DFT results

Within r2SCAN with HSE06 band edges, a F-for-O substitution in Mo₂NdRbO₈ (space group Pbcn, orthorhombic) (Wyckoff position 8d at (0.23, 0.41, 0.68)) is found to have a unpaired electrons (charge +1) of 0.00, a unpaired electrons (charge 0) of 1 and a unpaired electrons (charge -1) of 0.00.
Within r2SCAN with HSE06 band edges, a Ga-for-Ge substitution in GeSe₂O₆ (space group P2₁/c, monoclinic) is found to have a transition level above valence band (0/-1) of 1.38 eV and a transition level below conduction band (0/-1) of 4.45 eV.